DFT results

| Compound | Space group | Case | Functional | Remark | Result |
|---|---|---|---|---|---|
| decomposition of surface-bound CCHCHC(C)O to surface-bound CCHCHCC and oxygen adatom on Rh(211) | - | - | harmonic transition-state theory on rev-vdW-DF2 | this method missed its lab check on barriers | log10 k_f(200 °C) in s⁻¹ -1.5; log10 k_f(300 °C) in s⁻¹ 1.1; log10 k_f(400 °C) in s⁻¹ 3.0; log10 of the site-normalized backward rate constant in s⁻¹ at unit coverages, 300 °C 1.4 |
| InAl7N8 | No. 8 | substitutional silver on the indium site (AgIn), ordered phase of the alloy | DD-RSH-CAM | - | minimum Ag–N interatomic distance in charge state -2 2.21 Å; distance of the Ag atom from the lattice site, charge -2 0.12 Å |
| cubic boron monoarsenide | - | arsenic vacancy (VAs), most favourable atomic arrangement for each defect charge | HSE06 hybrid DFT | the same atoms are lower as another defect; not checked against measurements | V_rel (q = +1, E_F = VBM) -1.2 Å3; relaxation volume (charge state +1, electron reservoir at the CBM) -2.3 Å3; biaxial strain coefficient of the formation energy ((001) plane, tensile strain positive) in charge state +1, Fermi energy at the valence-band maximum 17 meV/%; rate of change of formation energy with axial tensile strain, stress applied along [110] only, charge +1, electron chemical potential at the valence band maximum 8 meV/% |
| SiH3(NMe2) adsorbed on amorphous SiO2 with 4.1 OH per nm² | - | coverage 0.69 per nm², intact | RPA@PBEsol//r2SCAN+rVV10 | not checked against measurements; one small patch, and a learned potential made the glass; the surface is metastable, as it has a lower form | adsorption energy (negative if bound) -0.68 eV |